DFT results

Calculations on BaSrMnO4 (space group I4mm) with mBJ yield a calculated band gap of 1.49 eV.